Calculated properties

We ran DFT (r2SCAN) on Zr5ZnSn3 [P63/mcm] (r2SCAN structure) and found that its (ρ₀λ)_a, constant mean free path is 39.9 ×10⁻¹⁶ Ω m², its ρ₀λ product along c (constant mean free path approximation) is 11.2 ×10⁻¹⁶ Ω m² and its ρ×λ figure of merit (constant mean free path, from the isotropic average of the conductivity tensor) is 21.6 ×10⁻¹⁶ Ω m².
We ran r2SCAN + SOC on LaMg2Cu9 [P6_3/mmc, #194] (r2SCAN-relaxed structure) and found that its (ρ₀λ)_a, constant mean free path is 22.0 ×10⁻¹⁶ Ω m², its ρ₀λ product along c (constant mean free path approximation) is 11.7 ×10⁻¹⁶ Ω m² and its ρ×λ figure of merit (constant mean free path, from the isotropic average of the conductivity tensor) is 17.0 ×10⁻¹⁶ Ω m².
We ran DFT (PBEsol) on LiSrGe2 [Pnma, #62] (DFT-r2SCAN optimised structure, b_0 < a_0 < c_0) and found that its (ρ₀λ)_a, constant mean free path is 24.6 ×10⁻¹⁶ Ω m², its ρ₀λ product along b (constant mean free path approximation) is 21.5 ×10⁻¹⁶ Ω m², its ρ₀λ product along c (constant mean free path approximation) is 98.3 ×10⁻¹⁶ Ω m² and its ρ×λ figure of merit (constant mean free path, from the isotropic average of the conductivity tensor) is 30.8 ×10⁻¹⁶ Ω m².
When Sc3MgRu2 [P4/mmm, #123] (r2SCAN-relaxed structure) is calculated with DFT (PBEsol), the (ρ₀λ)_a, constant mean free path is 12.9 ×10⁻¹⁶ Ω m², the ρ₀λ product along c (constant mean free path approximation) is 10.6 ×10⁻¹⁶ Ω m² and the ρ×λ figure of merit (constant mean free path, from the isotropic average of the conductivity tensor) is 12.1 ×10⁻¹⁶ Ω m².
We ran r2SCAN + SOC on L12 Al3Sc [Pm-3m, #221] (remark: not checked against measurements) and found that its product of bulk resistivity and electron mean free path, ρ₀λ, for constant mean free path is 13.2 ×10⁻¹⁶ Ω m².
When CsCl-type RuAl (r2SCAN-relaxed structure) is calculated with DFT (PBEsol), the product of bulk resistivity and electron mean free path, ρ₀λ, for constant mean free path is 5.56 ×10⁻¹⁶ Ω m².
We ran DFT (PBEsol) on Pd2Al [Pnma] (r2SCAN structure, axes b < a < c) and found that its (ρ₀λ)_a, constant mean free path is 20.6 ×10⁻¹⁶ Ω m², its ρ₀λ product along b (constant mean free path approximation) is 11.4 ×10⁻¹⁶ Ω m², its ρ₀λ product along c (constant mean free path approximation) is 10.8 ×10⁻¹⁶ Ω m² and its ρ×λ figure of merit (constant mean free path, from the isotropic average of the conductivity tensor) is 13.1 ×10⁻¹⁶ Ω m².
When B2 ScRh (r2SCAN-relaxed structure) is calculated with hybrid DFT (HSE06), the product of bulk resistivity and electron mean free path, ρ₀λ, for constant mean free path is 20.6 ×10⁻¹⁶ Ω m².
When YIrGe2 [Immm, #71] (relaxed using the r2SCAN functional, a the shortest axis and c the longest) is calculated with DFT (r2SCAN), the (ρ₀λ)_a, constant mean free path is 13.4 ×10⁻¹⁶ Ω m², the ρ₀λ product along b (constant mean free path approximation) is 52.2 ×10⁻¹⁶ Ω m², the ρ₀λ product along c (constant mean free path approximation) is 44.9 ×10⁻¹⁶ Ω m² and the ρ×λ figure of merit (constant mean free path, from the isotropic average of the conductivity tensor) is 25.8 ×10⁻¹⁶ Ω m².
When Hf5GaSn3 [P6_3/mcm, #193] (r2SCAN-relaxed structure) is calculated with DFT (PBEsol), the (ρ₀λ)_a, constant mean free path is 31.7 ×10⁻¹⁶ Ω m², the ρ₀λ product along c (constant mean free path approximation) is 12.1 ×10⁻¹⁶ Ω m² and the ρ×λ figure of merit (constant mean free path, from the isotropic average of the conductivity tensor) is 20.6 ×10⁻¹⁶ Ω m².
We ran DFT (PBEsol) on SnNbS2 [P6_3/mmc, #194] (r2SCAN-relaxed structure) and found that its (ρ₀λ)_a, constant mean free path is 19.2 ×10⁻¹⁶ Ω m², its ρ₀λ product along c (constant mean free path approximation) is 70.4 ×10⁻¹⁶ Ω m² and its ρ×λ figure of merit (constant mean free path, from the isotropic average of the conductivity tensor) is 25.4 ×10⁻¹⁶ Ω m².
When ZrNiAl-type LaPtSn (r2SCAN-relaxed structure) is calculated with LAK, the (ρ₀λ)_a, constant mean free path is 80.9 ×10⁻¹⁶ Ω m², the ρ₀λ product along c (constant mean free path approximation) is 26.9 ×10⁻¹⁶ Ω m² and the ρ×λ figure of merit (constant mean free path, from the isotropic average of the conductivity tensor) is 48.5 ×10⁻¹⁶ Ω m².
We ran r2SCAN + SOC on YRh2 [Fd-3m, #227] (r2SCAN-relaxed structure) and found that its product of bulk resistivity and electron mean free path, ρ₀λ, for constant mean free path is 16.8 ×10⁻¹⁶ Ω m².
When gamma-MoNi3 (r2SCAN-relaxed structure, a < c < b) is calculated with r2SCAN + SOC, the (ρ₀λ)_a, constant mean free path is 21.1 ×10⁻¹⁶ Ω m², the ρ₀λ product along b (constant mean free path approximation) is 4.92 ×10⁻¹⁶ Ω m², the ρ₀λ product along c (constant mean free path approximation) is 29.0 ×10⁻¹⁶ Ω m² and the ρ×λ figure of merit (constant mean free path, from the isotropic average of the conductivity tensor) is 10.5 ×10⁻¹⁶ Ω m².
We ran LAK on LuCuSn [P6_3/mmc, #194] (r2SCAN-relaxed structure) and found that its (ρ₀λ)_a, constant mean free path is 20.2 ×10⁻¹⁶ Ω m², its ρ₀λ product along c (constant mean free path approximation) is 34.5 ×10⁻¹⁶ Ω m² and its ρ×λ figure of merit (constant mean free path, from the isotropic average of the conductivity tensor) is 23.5 ×10⁻¹⁶ Ω m².
When LuAg2 [I4/mmm, #139] (r2SCAN-relaxed structure) is calculated with LAK, the (ρ₀λ)_a, constant mean free path is 16.2 ×10⁻¹⁶ Ω m², the ρ₀λ product along c (constant mean free path approximation) is 15.9 ×10⁻¹⁶ Ω m² and the ρ×λ figure of merit (constant mean free path, from the isotropic average of the conductivity tensor) is 16.1 ×10⁻¹⁶ Ω m².
When Ta4AlC3 MAX phase (r2SCAN-relaxed structure) is calculated with hybrid DFT (HSE06), the (ρ₀λ)_a, constant mean free path is 16.2 ×10⁻¹⁶ Ω m², the ρ₀λ product along c (constant mean free path approximation) is 22.7 ×10⁻¹⁶ Ω m² and the ρ×λ figure of merit (constant mean free path, from the isotropic average of the conductivity tensor) is 17.9 ×10⁻¹⁶ Ω m².
When LaPd [Cmcm, #63] is calculated with TASK (remark: not checked against measurements), the (ρ₀λ)_a, constant mean free path is 12.7 ×10⁻¹⁶ Ω m², the ρ₀λ product along b (constant mean free path approximation) is 16.6 ×10⁻¹⁶ Ω m², the ρ₀λ product along c (constant mean free path approximation) is 9.07 ×10⁻¹⁶ Ω m² and the product of bulk resistivity and electron mean free path, averaged over current directions, with constant mean free path is 12.0 ×10⁻¹⁶ Ω m².
When B20 ReSi (r2SCAN-relaxed structure) is calculated with r2SCAN + SOC, the product of bulk resistivity and electron mean free path, ρ₀λ, for constant mean free path is 13.9 ×10⁻¹⁶ Ω m².
We ran hybrid DFT (HSE06) on LuRuB2 [Pnma, #62] (DFT-r2SCAN optimised structure, b_0 < a_0 < c_0) and found that its (ρ₀λ)_a, constant mean free path is 27.1 ×10⁻¹⁶ Ω m², its ρ₀λ product along b (constant mean free path approximation) is 24.5 ×10⁻¹⁶ Ω m², its ρ₀λ product along c (constant mean free path approximation) is 25.1 ×10⁻¹⁶ Ω m² and its ρ×λ figure of merit (constant mean free path, from the isotropic average of the conductivity tensor) is 25.5 ×10⁻¹⁶ Ω m².
We ran hybrid DFT (HSE06) on ZrCuSi [Pnma, #62] (DFT-r2SCAN optimised structure, b_0 < a_0 < c_0) and found that its (ρ₀λ)_a, constant mean free path is 14.4 ×10⁻¹⁶ Ω m², its ρ₀λ product along b (constant mean free path approximation) is 23.9 ×10⁻¹⁶ Ω m², its ρ₀λ product along c (constant mean free path approximation) is 25.3 ×10⁻¹⁶ Ω m² and its ρ×λ figure of merit (constant mean free path, from the isotropic average of the conductivity tensor) is 19.9 ×10⁻¹⁶ Ω m².
We ran DFT (PBEsol) on 1T-NiTe2 (r2SCAN-relaxed structure) (remark: without dispersion, so weakly bound layers or chains may lie too far apart) and found that its (ρ₀λ)_a, constant mean free path is 13.2 ×10⁻¹⁶ Ω m², its ρ₀λ product along c (constant mean free path approximation) is 14.4 ×10⁻¹⁶ Ω m² and its ρ×λ figure of merit (constant mean free path, from the isotropic average of the conductivity tensor) is 13.6 ×10⁻¹⁶ Ω m².
When A15 Nb3Al [Pm-3n, #223] (r2SCAN-relaxed structure) is calculated with DFT (PBEsol) (remark: the lattice has imaginary phonons at 295 K in one or more functionals), the product of bulk resistivity and electron mean free path, ρ₀λ, for constant mean free path is 7.58 ×10⁻¹⁶ Ω m².
When MgAu2Ga [P6_3/mmc, #194] is calculated with TASK (remark: not checked against measurements), the (ρ₀λ)_a, constant mean free path is 11.4 ×10⁻¹⁶ Ω m², the ρ₀λ product along c (constant mean free path approximation) is 26.0 ×10⁻¹⁶ Ω m² and the product of bulk resistivity and electron mean free path, averaged over current directions, with constant mean free path is 14.1 ×10⁻¹⁶ Ω m².